Relaxed structures from a DFT study of Co on Zr's site in HfZrO4 (P-1)

They can include metastable forms and reference structures, such as a clean host or a free molecule. Learned potentials proposed many of the starting structures, and made any amorphous part.

A periodic cell (CoHf12O48Zr11, charge -1, net moment 2 μB), relaxed in HSE06:
72
Lattice="-6.0065 5.1987 -5.2178 -6.0416 -5.2094 -5.2139 -3.3502 0.0228 10.493" pbc="T T T"
O -8.587 -0.851 -7.043
Co -10.158 0.153 -7.018
Hf -7.394 -2.371 -6.295
Hf -7.428 2.768 -6.294
O -9.126 1.712 -6.013
O -10.928 -1.215 -5.32
O -6.282 -3.923 -5.069
O -6.253 1.259 -5.09
O -11.515 1.404 -4.909
O -8.111 -1.722 -4.415
O -8.106 3.478 -4.418
Hf -9.851 -2.775 -4.121
Hf -9.822 2.339 -4.139
Zr -12.028 -0.184 -3.69
Zr -6.919 -0.233 -3.671
O -8.613 0.878 -3.367
O -5.348 -1.382 -2.713
O -10.475 -1.339 -2.69
O -5.333 3.823 -2.744
O -5.805 1.336 -2.469
O -5.71 -3.953 -2.413
O -10.91 1.328 -2.403
O -12.801 -0.881 -1.773
O -7.641 -0.911 -1.789
O -2.531 -0.872 -1.811
O -7.659 4.31 -1.813
Zr -14.514 0.218 -1.463
Zr -9.321 0.23 -1.466
Zr -4.241 0.229 -1.504
Hf -6.408 2.879 -1.063
Hf -6.42 -2.445 -1.036
O -8.187 -3.489 -0.759
O -3.057 1.741 -0.799
O -8.144 1.731 -0.748
O -10.034 -1.262 -0.076
O -4.911 -1.234 -0.102
O -5.361 1.298 0.147
O -10.475 1.284 0.183
O -12.348 -1.716 0.844
O -7.262 -1.672 0.818
O -7.21 3.526 0.813
Hf -8.936 -2.816 1.127
Hf -8.905 2.41 1.126
Zr -6.031 -0.217 1.542
Zr -0.886 -0.232 1.536
Zr -11.134 -0.216 1.565
O -2.595 0.916 1.83
O -7.781 -4.307 1.872
O -12.846 0.884 1.853
O -7.733 0.911 1.869
O -4.473 -1.345 2.507
O -9.584 3.871 2.526
O -9.607 -1.338 2.554
O -10.09 -3.84 2.799
O -10.047 1.348 2.788
O -4.92 1.361 2.756
O -6.775 -0.885 3.449
Zr -3.345 0.237 3.71
Zr -8.474 0.243 3.761
Hf -5.579 -2.384 4.171
Hf -5.567 2.844 4.163
O -7.3 -3.485 4.492
O -7.28 1.736 4.467
O -4.019 -1.255 5.124
O -9.142 -1.256 5.164
O -9.14 3.948 5.151
O -4.468 1.286 5.377
O -6.326 -1.723 6.075
Hf -8.051 -2.811 6.385
Hf -8.04 2.406 6.358
Zr -5.14 -0.205 6.784
O -6.858 0.891 7.074

A periodic cell (CoHf12O48Zr11, charge +1, net moment 4 μB), relaxed in HSE06 with forces of up to 0.16 eV/Å left:
72
Lattice="-6.0065 5.1987 -5.2178 -6.0416 -5.2094 -5.2139 -3.3502 0.0228 10.493" pbc="T T T"
O -8.721 -0.851 -7.014
Co -10.233 -0.016 -7.041
Hf -7.341 -2.441 -6.256
O -9.124 1.643 -6.016
O -10.931 -1.095 -5.468
O -6.268 1.269 -5.108
O -6.287 -3.899 -5.041
O -11.492 1.483 -4.854
O -8.127 -1.695 -4.46
O -8.112 3.488 -4.469
Hf -9.827 -2.786 -4.119
Hf -9.857 2.414 -4.026
Zr -6.923 -0.235 -3.671
Zr -12.029 -0.148 -3.711
O -8.622 0.901 -3.428
O -10.482 -1.322 -2.751
O -5.355 3.785 -2.781
O -5.367 -1.427 -2.688
O -5.8 1.302 -2.478
O -10.895 1.358 -2.379
O -5.67 -4.035 -2.331
O -2.56 -0.97 -1.824
O -12.78 -0.873 -1.789
O -7.664 -0.915 -1.817
O -7.689 4.285 -1.849
Zr -14.459 0.233 -1.463
Zr -9.327 0.22 -1.484
Zr -4.237 0.22 -1.499
Hf -6.436 2.857 -1.093
Hf -6.436 -2.431 -1.003
O -8.155 1.727 -0.764
O -3.031 1.719 -0.802
O -8.17 -3.503 -0.73
O -10.043 -1.257 -0.095
O -4.894 -1.223 -0.081
O -5.348 1.338 0.137
O -10.471 1.282 0.195
O -7.288 -1.63 0.799
O -7.163 3.527 0.788
O -12.344 -1.712 0.856
Hf -8.944 -2.807 1.13
Hf -8.885 2.415 1.111
Zr -11.13 -0.197 1.524
Zr -6.045 -0.186 1.545
Zr -0.923 -0.248 1.527
O -2.581 0.954 1.847
O -7.758 -4.275 1.883
O -12.889 0.843 1.89
O -7.74 0.922 1.874
O -4.478 -1.309 2.538
O -9.552 3.869 2.538
O -9.694 -1.336 2.578
O -10.068 -3.87 2.815
O -10.066 1.349 2.791
O -4.915 1.364 2.762
O -6.797 -0.9 3.434
Zr -3.348 0.252 3.731
Zr -8.478 0.235 3.759
Hf -5.571 2.843 4.148
Hf -5.583 -2.366 4.193
Hf -10.624 2.864 4.173
O -7.279 -3.495 4.531
O -7.28 1.73 4.467
O -4.015 -1.249 5.145
O -9.121 3.966 5.138
O -9.126 -1.259 5.177
O -4.464 1.291 5.387
O -6.324 -1.726 6.086
Hf -8.038 -2.795 6.401
Hf -8.012 2.368 6.352
Zr -5.125 -0.212 6.788
O -6.84 0.876 7.091

A periodic cell (CoHf12O48Zr11, net moment 3 μB), relaxed in HSE06 with forces of up to 0.22 eV/Å left:
72
Lattice="-6.0065 5.1987 -5.2178 -6.0416 -5.2094 -5.2139 -3.3502 0.0228 10.493" pbc="T T T"
O -8.617 -0.838 -7.062
Co -10.06 0.264 -6.98
Hf -7.377 -2.407 -6.278
Hf -7.376 2.789 -6.321
O -9.178 1.64 -6.056
O -10.917 -1.191 -5.335
O -6.29 -3.919 -5.056
O -6.263 1.261 -5.098
O -11.517 1.42 -4.892
O -8.125 3.454 -4.457
O -8.114 -1.712 -4.433
Hf -9.848 -2.771 -4.118
Hf -9.858 2.36 -4.094
Zr -12.026 -0.185 -3.687
Zr -6.925 -0.223 -3.67
O -8.625 0.886 -3.384
O -5.341 3.829 -2.759
O -5.359 -1.378 -2.705
O -10.474 -1.335 -2.696
O -5.8 1.335 -2.473
O -5.653 -3.95 -2.389
O -10.912 1.342 -2.398
O -12.797 -0.882 -1.769
O -7.649 -0.903 -1.792
O -2.548 -0.907 -1.815
O -7.669 4.303 -1.831
Zr -14.498 0.217 -1.463
Zr -9.322 0.234 -1.471
Zr -4.246 0.225 -1.503
Hf -6.397 2.885 -1.076
Hf -6.433 -2.426 -1.021
O -8.143 1.738 -0.755
O -3.051 1.739 -0.804
O -8.176 -3.497 -0.749
O -10.026 -1.267 -0.08
O -4.909 -1.236 -0.091
O -5.356 1.305 0.145
O -10.474 1.28 0.181
O -12.342 -1.715 0.849
O -7.268 -1.663 0.821
O -7.201 3.53 0.804
Hf -8.934 -2.825 1.13
Hf -8.895 2.413 1.115
Zr -0.906 -0.261 1.525
Zr -11.091 -0.231 1.533
Zr -6.035 -0.202 1.548
O -2.584 0.924 1.833
O -7.775 -4.306 1.881
O -12.875 0.841 1.854
O -7.745 0.908 1.871
O -4.474 -1.341 2.513
O -9.581 3.855 2.539
O -9.633 -1.351 2.565
O -10.087 -3.86 2.805
O -10.074 1.333 2.787
O -4.922 1.358 2.756
O -6.781 -0.885 3.457
Zr -3.347 0.244 3.712
Zr -8.475 0.245 3.762
Hf -5.583 -2.38 4.18
Hf -5.565 2.838 4.156
O -7.294 -3.496 4.519
O -7.285 1.74 4.466
O -4.023 -1.253 5.131
O -9.153 3.94 5.135
O -9.134 -1.259 5.169
O -4.466 1.284 5.38
O -6.324 -1.743 6.091
Hf -8.072 -2.773 6.377
Hf -8.033 2.401 6.363
Zr -5.136 -0.209 6.791
O -6.854 0.883 7.074

A periodic cell (CoHf12O48Zr11, net moment 5 μB), relaxed in HSE06 with forces of up to 0.38 eV/Å left:
72
Lattice="-6.0065 5.1987 -5.2178 -6.0416 -5.2094 -5.2139 -3.3502 0.0228 10.493" pbc="T T T"
O -8.609 -0.871 -7.032
Co -10.106 0.27 -6.725
Hf -7.378 -2.386 -6.29
Hf -7.299 2.83 -6.32
O -9.119 1.585 -6.027
O -10.905 -1.157 -5.405
O -6.283 -3.923 -5.067
O -6.267 1.268 -5.096
O -11.424 1.374 -4.974
O -8.123 3.463 -4.469
O -8.114 -1.72 -4.423
Hf -9.831 -2.8 -4.12
Hf -9.854 2.402 -4.052
Zr -12.034 -0.187 -3.705
Zr -6.927 -0.229 -3.675
O -8.628 0.898 -3.397
O -5.403 3.776 -2.788
O -5.358 -1.384 -2.703
O -10.485 -1.333 -2.729
O -5.801 1.3 -2.466
O -5.741 -3.94 -2.407
O -10.92 1.356 -2.414
O -2.553 -0.952 -1.83
O -12.799 -0.884 -1.796
O -7.661 -0.908 -1.8
O -7.688 4.293 -1.828
Zr -14.483 0.243 -1.471
Zr -9.337 0.227 -1.475
Zr -4.237 0.219 -1.499
Hf -6.414 2.87 -1.101
Hf -6.444 -2.428 -1.047
O -8.154 1.729 -0.767
O -3.035 1.712 -0.79
O -8.181 -3.495 -0.747
O -10.042 -1.264 -0.092
O -4.896 -1.253 -0.093
O -5.354 1.309 0.14
O -10.478 1.281 0.186
O -12.365 -1.707 0.832
O -7.248 -1.679 0.813
O -7.181 3.521 0.792
Hf -8.948 -2.805 1.123
Hf -8.895 2.404 1.107
Zr -6.045 -0.2 1.54
Zr -0.889 -0.241 1.541
Zr -11.173 -0.213 1.571
O -2.599 0.92 1.841
O -7.748 -4.275 1.873
O -12.859 0.902 1.926
O -7.737 0.909 1.86
O -9.636 -1.333 2.548
O -4.475 -1.328 2.522
O -9.567 3.872 2.531
O -10.069 -3.849 2.794
O -10.046 1.364 2.79
O -4.922 1.36 2.758
O -6.787 -0.895 3.438
Zr -3.348 0.247 3.726
Zr -8.478 0.234 3.759
Hf -5.591 -2.374 4.197
Hf -5.577 2.843 4.154
O -7.278 -3.508 4.531
O -7.287 1.728 4.464
O -4.021 -1.254 5.136
O -9.136 3.952 5.12
O -9.139 -1.256 5.168
O -4.472 1.288 5.379
O -6.342 -1.708 6.071
Hf -8.063 -2.821 6.405
Hf -8.03 2.391 6.367
Zr -5.141 -0.21 6.779
O -6.84 0.897 7.096

A periodic cell (CoHf12O48Zr11, charge +1, net moment 2 μB), relaxed in DD-RSH-CAM with forces of up to 0.22 eV/Å left:
72
Lattice="-6.0065 5.1987 -5.2178 -6.0416 -5.2094 -5.2139 -3.3502 0.0228 10.493" pbc="T T T"
O -8.616 -0.889 -7.077
Co -10.292 -0.069 -6.942
Hf -7.408 -2.395 -6.297
O -9.136 1.599 -6.148
O -10.947 -1.194 -5.386
O -6.288 -3.909 -5.058
O -6.254 1.281 -5.097
O -11.447 1.425 -4.905
O -8.129 3.476 -4.496
O -8.129 -1.699 -4.443
Hf -9.841 -2.79 -4.11
Hf -4.78 -2.738 -4.128
Hf -9.872 2.415 -4.032
Zr -12.032 -0.177 -3.696
Zr -6.956 -0.207 -3.67
O -8.635 0.915 -3.405
O -5.354 3.835 -2.755
O -10.496 -1.323 -2.72
O -5.382 -1.346 -2.707
O -5.79 1.339 -2.472
O -5.669 -3.935 -2.417
O -10.9 1.358 -2.38
O -7.69 4.277 -1.862
O -2.571 -0.968 -1.841
O -12.813 -0.908 -1.813
O -7.677 -0.918 -1.824
Zr -14.473 0.241 -1.454
Zr -9.333 0.224 -1.477
Zr -4.244 0.226 -1.499
Hf -6.452 2.847 -1.072
Hf -6.433 -2.436 -1.037
O -3.042 1.703 -0.767
O -8.149 -3.536 -0.722
O -8.147 1.707 -0.738
O -10.03 -1.279 -0.087
O -4.891 -1.255 -0.102
O -10.441 1.264 0.199
O -5.354 1.298 0.152
O -12.373 -1.629 0.821
O -7.26 -1.646 0.784
O -7.213 3.551 0.779
Hf -8.908 -2.833 1.125
Hf -8.89 2.412 1.121
Zr -11.035 -0.26 1.546
Zr -6.049 -0.203 1.547
Zr -0.94 -0.228 1.52
O -12.798 0.924 1.836
O -7.719 -4.25 1.931
O -7.717 0.934 1.902
O -2.592 0.936 1.86
O -9.596 -1.348 2.548
O -4.489 -1.324 2.526
O -9.576 3.876 2.542
O -10.057 -3.86 2.81
O -10.037 1.344 2.796
O -4.906 1.363 2.775
O -6.804 -0.924 3.431
Zr -3.349 0.241 3.733
Zr -8.454 0.244 3.769
Hf -5.593 -2.38 4.214
Hf -5.574 2.85 4.155
Hf -10.628 2.872 4.16
O -7.26 1.714 4.511
O -7.253 -3.559 4.618
O -4.042 -1.263 5.143
O -9.14 3.963 5.139
O -9.16 -1.255 5.166
O -4.446 1.287 5.392
O -6.372 -1.675 6.062
Hf -8.013 2.396 6.367
Zr -5.143 -0.199 6.791
O -6.817 0.934 7.123

A periodic cell (CoHf12O48Zr11, net moment 1 μB), relaxed in DD-RSH-CAM with forces of up to 0.29 eV/Å left:
72
Lattice="-6.0065 5.1987 -5.2178 -6.0416 -5.2094 -5.2139 -3.3502 0.0228 10.493" pbc="T T T"
O -8.563 -0.951 -7.137
Co -10.281 0.048 -6.78
Hf -7.412 -2.387 -6.324
O -9.02 1.585 -5.944
O -10.966 -1.297 -5.304
O -6.282 -3.934 -5.108
O -6.252 1.288 -5.083
O -11.421 1.363 -4.979
O -8.132 -1.706 -4.452
O -8.111 3.503 -4.465
Hf -9.848 -2.794 -4.123
Hf -9.86 2.411 -4.05
Zr -12.033 -0.213 -3.713
Zr -6.948 -0.218 -3.678
O -8.627 0.909 -3.41
O -5.399 3.794 -2.763
O -10.483 -1.32 -2.704
O -5.379 -1.348 -2.721
O -5.727 -3.897 -2.533
O -5.794 1.308 -2.465
O -10.904 1.359 -2.41
O -2.568 -0.987 -1.845
O -12.808 -0.9 -1.822
O -7.678 -0.918 -1.824
O -7.685 4.293 -1.826
Zr -9.35 0.21 -1.479
Zr -4.239 0.211 -1.502
Zr -14.476 0.253 -1.482
Hf -6.431 -2.444 -1.072
Hf -6.445 2.848 -1.078
O -3.036 1.677 -0.766
O -8.155 -3.518 -0.748
O -8.168 1.703 -0.749
O -10.039 -1.282 -0.087
O -4.878 -1.292 -0.12
O -5.355 1.252 0.14
O -10.49 1.264 0.202
O -7.235 -1.67 0.772
O -12.387 -1.641 0.799
O -7.245 3.536 0.783
Hf -8.912 -2.828 1.106
Hf -8.913 2.398 1.115
Zr -6.048 -0.209 1.537
Zr -0.902 -0.217 1.541
Zr -11.098 -0.279 1.587
O -7.725 -4.271 1.883
O -7.715 0.924 1.877
O -2.591 0.926 1.863
O -12.73 1.125 1.955
O -9.554 -1.336 2.516
O -4.485 -1.316 2.52
O -9.579 3.887 2.527
O -10.06 -3.849 2.772
O -10.01 1.364 2.804
O -4.916 1.371 2.758
O -6.79 -0.902 3.427
Zr -3.345 0.242 3.717
Zr -8.459 0.243 3.757
Hf -5.597 -2.382 4.194
Hf -5.579 2.845 4.15
Hf -10.612 2.882 4.183
O -7.289 -3.503 4.527
O -7.267 1.715 4.5
O -4.047 -1.264 5.136
O -9.173 -1.24 5.149
O -9.112 3.964 5.129
O -4.451 1.281 5.373
O -6.365 -1.705 6.057
Hf -8.147 -2.746 6.347
Hf -8.022 2.401 6.383
Zr -5.145 -0.214 6.779
O -6.817 0.923 7.118

A periodic cell (CoHf12O48Zr11, charge -2, net moment 3 μB), relaxed in DD-RSH-CAM with forces of up to 0.14 eV/Å left:
72
Lattice="-6.0065 5.1987 -5.2178 -6.0416 -5.2094 -5.2139 -3.3502 0.0228 10.493" pbc="T T T"
O -8.503 -0.938 -7.064
Co -10.216 0.181 -6.782
Hf -7.373 -2.373 -6.312
Hf -7.406 2.793 -6.279
O -9.058 1.735 -5.957
O -10.965 -1.299 -5.266
O -6.239 -3.957 -5.103
O -6.239 1.259 -5.073
O -11.459 1.346 -4.979
O -8.109 -1.728 -4.413
O -8.102 3.509 -4.415
Hf -9.845 -2.793 -4.116
Hf -9.797 2.351 -4.144
Zr -12.035 -0.203 -3.69
Zr -6.917 -0.244 -3.674
O -8.6 0.887 -3.347
O -10.483 -1.336 -2.686
O -5.333 -1.348 -2.722
O -5.398 3.799 -2.747
O -5.879 -3.85 -2.518
O -5.792 1.32 -2.452
O -10.907 1.327 -2.419
O -12.81 -0.896 -1.795
O -7.653 -0.918 -1.802
O -2.533 -0.885 -1.834
O -7.673 4.313 -1.798
Zr -14.507 0.226 -1.477
Zr -9.336 0.224 -1.465
Zr -4.234 0.222 -1.501
Hf -6.43 -2.446 -1.074
Hf -6.43 2.863 -1.065
O -8.194 -3.489 -0.752
O -3.039 1.709 -0.768
O -8.144 1.707 -0.734
O -10.054 -1.264 -0.083
O -4.912 -1.258 -0.113
O -10.466 1.295 0.177
O -5.352 1.269 0.151
O -12.378 -1.697 0.819
O -7.246 -1.68 0.804
O -7.242 3.538 0.8
Hf -8.935 -2.8 1.126
Hf -8.914 2.4 1.129
Zr -6.034 -0.227 1.537
Zr -11.207 -0.204 1.614
Zr -0.87 -0.202 1.552
O -2.616 0.895 1.842
O -12.823 0.953 1.844
O -7.755 -4.29 1.87
O -7.715 0.923 1.875
O -9.551 -1.33 2.528
O -4.485 -1.343 2.502
O -9.591 3.885 2.509
O -10.064 -3.84 2.78
O -10.02 1.363 2.801
O -4.918 1.364 2.765
O -6.777 -0.888 3.427
Zr -3.345 0.24 3.712
Zr -8.473 0.235 3.753
Hf -5.581 -2.38 4.168
Hf -5.574 2.842 4.168
O -7.292 -3.481 4.472
O -7.273 1.716 4.485
O -4.027 -1.252 5.116
O -9.131 3.945 5.14
O -9.158 -1.247 5.151
O -4.466 1.29 5.382
O -6.34 -1.676 6.034
Hf -8.042 -2.832 6.388
Hf -8.048 2.41 6.369
Zr -5.148 -0.203 6.777
O -6.837 0.927 7.105

A periodic cell (CoHf12O48Zr11, charge -3, net moment 2 μB), relaxed in DD-RSH-CAM with forces of up to 0.10 eV/Å left:
72
Lattice="-6.0065 5.1987 -5.2178 -6.0416 -5.2094 -5.2139 -3.3502 0.0228 10.493" pbc="T T T"
O -8.465 -0.915 -7.017
Co -10.214 0.162 -6.823
Hf -7.353 -2.374 -6.31
Hf -7.405 2.792 -6.289
O -9.073 1.748 -5.97
O -10.959 -1.287 -5.279
O -6.244 -3.96 -5.103
O -6.256 1.26 -5.076
O -11.471 1.353 -4.977
O -8.107 -1.741 -4.394
O -8.1 3.5 -4.405
Hf -9.846 -2.787 -4.124
Hf -9.8 2.347 -4.148
Zr -12.044 -0.193 -3.698
Zr -6.911 -0.25 -3.67
O -8.607 0.88 -3.355
O -5.397 3.797 -2.75
O -5.327 -1.357 -2.7
O -10.488 -1.329 -2.697
O -5.91 -3.851 -2.505
O -10.918 1.328 -2.432
O -5.801 1.314 -2.449
O -12.812 -0.882 -1.809
O -7.652 -0.91 -1.793
O -2.531 -0.873 -1.822
O -7.667 4.32 -1.793
Zr -14.505 0.234 -1.475
Zr -9.346 0.226 -1.464
Zr -4.239 0.225 -1.497
Hf -6.439 -2.443 -1.062
Hf -6.428 2.861 -1.068
O -8.209 -3.48 -0.757
O -3.043 1.719 -0.779
O -8.138 1.719 -0.749
O -10.036 -1.266 -0.102
O -4.911 -1.251 -0.102
O -10.456 1.311 0.145
O -5.354 1.272 0.151
O -12.42 -1.712 0.78
O -7.249 -1.678 0.812
O -7.234 3.524 0.806
Hf -8.97 -2.781 1.136
Hf -8.922 2.396 1.125
Zr -11.14 -0.249 1.643
Zr -6.038 -0.229 1.551
Zr -0.87 -0.199 1.55
O -12.872 0.906 1.832
O -2.624 0.886 1.829
O -7.777 -4.296 1.858
O -7.726 0.909 1.855
O -4.466 -1.351 2.505
O -9.589 3.895 2.503
O -9.404 -1.354 2.618
O -10.076 -3.861 2.786
O -10.019 1.403 2.797
O -4.913 1.371 2.757
O -6.729 -0.849 3.455
Zr -8.498 0.221 3.744
Zr -3.347 0.248 3.711
Hf -5.573 -2.384 4.172
Hf -5.595 2.848 4.174
O -7.3 -3.459 4.46
O -7.283 1.724 4.463
O -4.019 -1.24 5.116
O -9.152 3.945 5.126
O -9.16 -1.241 5.192
O -4.486 1.291 5.375
O -6.319 -1.7 6.057
Hf -8.036 2.415 6.346
Hf -8.025 -2.86 6.405
Zr -5.148 -0.198 6.776
O -6.854 0.907 7.093

A periodic cell (CoHf12O48Zr11, charge -1), relaxed in DD-RSH-CAM with forces of up to 0.18 eV/Å left:
72
Lattice="-6.0065 5.1987 -5.2178 -6.0416 -5.2094 -5.2139 -3.3502 0.0228 10.493" pbc="T T T"
O -8.588 -0.897 -7.068
Co -10.16 0.122 -7.031
Hf -7.397 -2.361 -6.31
Hf -7.46 2.743 -6.3
O -9.174 1.606 -6.043
O -10.928 -1.163 -5.342
O -6.265 -3.932 -5.061
O -6.245 1.256 -5.085
O -11.547 1.448 -4.858
O -8.131 3.47 -4.457
O -8.115 -1.709 -4.432
Hf -9.835 -2.777 -4.118
Hf -9.835 2.329 -4.137
Zr -12.04 -0.173 -3.684
Zr -6.928 -0.234 -3.682
O -8.605 0.893 -3.351
O -5.358 -1.36 -2.728
O -10.497 -1.342 -2.705
O -5.229 3.924 -2.726
O -5.783 1.386 -2.472
O -5.735 -3.928 -2.4
O -10.891 1.319 -2.384
O -7.653 4.283 -1.859
O -12.826 -0.911 -1.799
O -7.651 -0.919 -1.814
O -2.564 -0.91 -1.835
Zr -14.513 0.215 -1.455
Zr -9.307 0.235 -1.457
Zr -4.237 0.24 -1.504
Hf -6.389 2.903 -1.052
Hf -6.428 -2.441 -1.043
O -3.041 1.719 -0.774
O -8.181 -3.512 -0.742
O -8.121 1.719 -0.724
O -10.047 -1.265 -0.092
O -4.924 -1.228 -0.117
O -10.456 1.288 0.202
O -5.348 1.316 0.156
O -12.358 -1.696 0.811
O -7.286 -1.637 0.792
O -7.218 3.555 0.786
Hf -8.932 -2.812 1.124
Hf -8.896 2.406 1.13
Zr -6.038 -0.222 1.538
Zr -0.882 -0.217 1.53
Zr -11.148 -0.22 1.575
O -2.579 0.923 1.84
O -7.773 -4.283 1.907
O -12.857 0.873 1.908
O -7.705 0.943 1.901
O -9.608 -1.335 2.535
O -4.488 -1.35 2.497
O -9.608 3.865 2.525
O -10.079 -3.851 2.806
O -10.032 1.337 2.8
O -4.893 1.349 2.766
O -6.788 -0.909 3.427
Zr -3.335 0.231 3.711
Zr -8.468 0.239 3.766
Hf -5.586 -2.391 4.178
Hf -5.567 2.845 4.157
O -7.281 -3.521 4.527
O -7.263 1.709 4.5
O -4.027 -1.257 5.113
O -9.151 -1.262 5.152
O -9.166 3.935 5.156
O -4.457 1.283 5.385
O -6.337 -1.711 6.059
Hf -8.046 -2.829 6.401
Hf -8.027 2.42 6.356
Zr -5.146 -0.21 6.784
O -6.841 0.916 7.1

A periodic cell (CoHf12O48Zr11, charge -1, net moment 2 μB), relaxed in DD-RSH-CAM with forces of up to 0.13 eV/Å left:
72
Lattice="-6.0065 5.1987 -5.2178 -6.0416 -5.2094 -5.2139 -3.3502 0.0228 10.493" pbc="T T T"
O -8.592 -0.879 -7.068
Co -10.157 0.158 -6.999
Hf -7.394 -2.374 -6.299
Hf -7.429 2.77 -6.293
O -9.11 1.704 -5.985
O -10.941 -1.219 -5.329
O -6.267 -3.925 -5.06
O -6.241 1.259 -5.081
O -11.509 1.413 -4.897
O -8.121 -1.705 -4.436
O -8.117 3.501 -4.437
Hf -9.844 -2.778 -4.118
Hf -9.816 2.343 -4.135
Zr -12.035 -0.185 -3.694
Zr -6.925 -0.236 -3.673
O -8.599 0.897 -3.346
O -5.353 3.821 -2.758
O -5.361 -1.378 -2.723
O -10.492 -1.338 -2.701
O -5.789 1.329 -2.46
O -5.705 -3.944 -2.411
O -10.898 1.326 -2.394
O -12.816 -0.903 -1.798
O -7.659 -0.93 -1.812
O -2.547 -0.895 -1.834
O -7.671 4.294 -1.832
Zr -14.507 0.217 -1.463
Zr -9.318 0.23 -1.466
Zr -4.234 0.23 -1.502
Hf -6.415 2.876 -1.066
Hf -6.425 -2.443 -1.037
O -3.04 1.718 -0.774
O -8.175 -3.509 -0.736
O -8.133 1.711 -0.728
O -10.047 -1.264 -0.086
O -4.924 -1.233 -0.112
O -10.464 1.284 0.194
O -5.348 1.301 0.157
O -12.364 -1.693 0.818
O -7.272 -1.655 0.796
O -7.226 3.547 0.789
Hf -8.93 -2.817 1.128
Hf -8.902 2.41 1.127
Zr -6.036 -0.218 1.541
Zr -0.891 -0.233 1.534
Zr -11.139 -0.221 1.564
O -7.765 -4.287 1.895
O -12.828 0.908 1.879
O -7.717 0.932 1.89
O -2.58 0.934 1.854
O -9.617 -1.338 2.542
O -4.488 -1.341 2.501
O -9.597 3.874 2.515
O -10.073 -3.845 2.807
O -10.032 1.344 2.797
O -4.904 1.357 2.766
O -6.792 -0.906 3.425
Zr -3.339 0.237 3.714
Zr -8.469 0.244 3.761
Hf -5.584 -2.384 4.169
Hf -5.573 2.843 4.161
O -7.288 -3.506 4.513
O -7.267 1.714 4.489
O -4.033 -1.257 5.114
O -9.151 3.946 5.14
O -9.155 -1.258 5.153
O -4.456 1.288 5.388
O -6.341 -1.703 6.052
Hf -8.049 -2.81 6.385
Hf -8.037 2.405 6.36
Zr -5.145 -0.207 6.783
O -6.84 0.916 7.098

A periodic cell (CoHf12O48Zr11, charge -1, net moment 4 μB), relaxed in DD-RSH-CAM with forces of up to 0.18 eV/Å left:
72
Lattice="-6.0065 5.1987 -5.2178 -6.0416 -5.2094 -5.2139 -3.3502 0.0228 10.493" pbc="T T T"
O -8.615 -0.915 -7.061
Co -10.152 0.157 -6.926
Hf -7.387 -2.376 -6.301
Hf -7.428 2.769 -6.297
O -9.14 1.672 -6.005
O -10.944 -1.22 -5.307
O -6.257 -3.933 -5.058
O -6.246 1.262 -5.083
O -11.506 1.406 -4.9
O -8.118 -1.708 -4.431
O -8.119 3.491 -4.44
Hf -9.84 -2.78 -4.115
Hf -9.824 2.342 -4.127
Zr -12.037 -0.187 -3.687
Zr -6.921 -0.239 -3.676
O -8.602 0.895 -3.354
O -5.359 -1.375 -2.724
O -10.49 -1.337 -2.697
O -5.321 3.849 -2.739
O -5.79 1.337 -2.459
O -5.712 -3.944 -2.399
O -10.895 1.328 -2.395
O -12.816 -0.9 -1.794
O -7.653 -0.923 -1.811
O -2.551 -0.906 -1.839
O -7.667 4.296 -1.829
Zr -14.507 0.218 -1.464
Zr -9.316 0.23 -1.468
Zr -4.235 0.231 -1.502
Hf -6.413 2.878 -1.058
Hf -6.427 -2.442 -1.043
O -3.038 1.71 -0.771
O -8.181 -3.502 -0.74
O -8.131 1.714 -0.732
O -10.052 -1.258 -0.09
O -4.921 -1.234 -0.111
O -10.458 1.29 0.185
O -5.347 1.301 0.156
O -12.367 -1.698 0.816
O -7.271 -1.654 0.795
O -7.224 3.542 0.797
Hf -8.935 -2.81 1.129
Hf -8.902 2.409 1.127
Zr -6.037 -0.216 1.537
Zr -0.89 -0.233 1.538
Zr -11.161 -0.209 1.56
O -12.809 0.924 1.845
O -7.769 -4.291 1.889
O -7.72 0.93 1.886
O -2.583 0.925 1.85
O -9.619 -1.334 2.539
O -4.484 -1.34 2.496
O -9.602 3.869 2.518
O -10.071 -3.848 2.809
O -10.038 1.345 2.799
O -4.903 1.355 2.767
O -6.789 -0.898 3.419
Zr -3.338 0.236 3.717
Zr -8.473 0.238 3.758
Hf -5.581 -2.375 4.164
Hf -5.571 2.841 4.16
O -7.293 -3.489 4.488
O -7.271 1.713 4.488
O -9.154 -1.257 5.148
O -4.026 -1.254 5.117
O -9.158 3.941 5.138
O -4.457 1.288 5.387
O -6.338 -1.684 6.036
Hf -8.026 -2.821 6.391
Hf -8.037 2.407 6.361
Zr -5.144 -0.202 6.781
O -6.84 0.917 7.1
